DFT results

compound & symmetry & functional & root mean square Fermi speed [×10⁶ m/s] & coupling weighted logarithmic mean phonon energy [meV] & coupling weighted root mean square phonon energy [meV] & lambda times mean square phonon energy [meV²] & phonon energy below which half of lambda lies [meV] & highest phonon energy [meV] \\
\hline
Pt5TlSi & P4/mmm, no. 123 & PBEsol + SOC & 0.40 & 9.8 & 14 & 69 & 9.3 & 46 \\
HfCuGe2 & P4/nmm, no. 129 & PBEsol + SOC & 0.57 & 17 & 19 & 150 & 17 & 32 \\
Zr4C3N & Pm-3m, no. 221 & r2SCAN & 0.77 & 41 & 50 & 940 & 56 & 86 \\
Y2RhIrAl & Imm2, no. 44 & PBEsol + SOC & 0.37 & 14 & 16 & 120 & 14 & 45 \\
Pt2Te & P63/mmc & r2SCAN & 0.77 & 11 & 13 & 79 & 11 & 24 \\
Y3NiAl3Ge2 & P-62m, no. 189 & r2SCAN & 0.42 & 20 & 23 & 220 & 20 & 42 \\
LaGe & Cmcm & r2SCAN & 0.38 & 13 & 14 & 98 & 13 & 22 \\
CaLaSn2 & Amm2, no. 38 & r2SCAN & 0.32 & 12 & 13 & 82 & 12 & 22 \\
TbCuSb2 & P4/nmm, no. 129 & r2SCAN & 0.87 & 9.4 & 12 & 63 & 11 & 22 \\
ZrNbP & Pnma, no. 62 & r2SCAN & 0.40 & 24 & 27 & 270 & 23 & 48 \\
LaMgPt4 & F-43m & PBEsol + SOC & 0.42 & 7.9 & 10 & 56 & 7.3 & 29 \\
WMo3 & Fm-3m, no. 225 & PBEsol + SOC & 0.75 & 22 & 24 & 210 & 23 & 33 \\
Nb3AlC2 & P6_3/mmc, no. 194 & r2SCAN & 0.33 & 33 & 48 & 910 & 27 & 82 \\
C40 tantalum disilicide & P6_422, no. 181 & PBEsol + SOC & 0.43 & 24 & 29 & 350 & 20 & 51 \\
delta-AuSn & P63/mmc & PBEsol + SOC & 1.12 & 6.9 & 9.1 & 41 & 5.9 & 22 \\
YNiGe & Pnma, no. 62 & r2SCAN & 0.40 & 15 & 17 & 120 & 15 & 30 \\
Zr7P4 & C2/m, no. 12 & PBEsol & 0.22 & 18 & 23 & 190 & 19 & 50 \\
Sc4PdPt2Zn & R-3m, no. 166 & PBEsol + SOC & 0.42 & 8.0 & 13 & 88 & 6.6 & 35 \\
FeAl6 & Cmcm, no. 63 & r2SCAN & 0.41 & 23 & 30 & 400 & 26 & 58 \\
Ni2AuGe4 & R-3m, no. 166 & PBEsol + SOC & 0.75 & 12 & 16 & 100 & 13 & 33 \\
Sr2PdPt3Al4 & P-4m2, no. 115 & r2SCAN & 0.58 & 10 & 17 & 130 & 9.2 & 39 \\
SmZn5 & P6/mmm, no. 191 & r2SCAN & 0.71 & 11 & 13 & 83 & 11 & 32 \\
ScNiZn & Cmcm & r2SCAN & 0.47 & 18 & 21 & 150 & 19 & 33 \\
NiPdAs & P-62m, no. 189 & r2SCAN & 0.37 & 10 & 14 & 99 & 10 & 33 \\
cubic Laves phase LuIr2 & - & r2SCAN & 0.29 & 10 & 12 & 62 & 10 & 29 \\
Ca3Ni4Si4 & I-43m, no. 217 & r2SCAN & 0.32 & 22 & 26 & 260 & 22 & 51 \\
PdTeI & P4_2/mmc, no. 131 & PBEsol + SOC & 0.69 & 8.3 & 11 & 55 & 8.5 & 26 \\
TaPt3 & Pmmn, no. 59 & PBEsol + SOC & 0.33 & 13 & 15 & 81 & 14 & 23 \\
Sc6Rh7Al16 & Fm-3m, no. 225 & r2SCAN & 0.28 & 15 & 21 & 170 & 15 & 49 \\
La2PtAuAl6 & P4mm, no. 99 & PBEsol + SOC & 0.49 & 15 & 22 & 170 & 13 & 44 \\
CsCl-type ScAg & - & r2SCAN & 0.57 & 9.9 & 14 & 84 & 7.9 & 28 \\
BaGa4 & I4/mmm, no. 139 & r2SCAN & 0.86 & 13 & 15 & 99 & 14 & 25 \\